Calculated properties

crystal & space group & expt. & functional & birefringence magnitude & real part of the refractive index \\
\hline
cubic HfOS (hafnium oxysulfide) & P2$_{1}$3 & - & r2SCANh, of the electrons alone, at long wavelengths & 0.000 & 2.496 \\
ceria (cerium(IV) oxide) & Fm-3m & refractive index = 2.42 (at 589 nm) & r2SCAN, of the electrons alone, at long wavelengths & 0.000 & 2.633 \\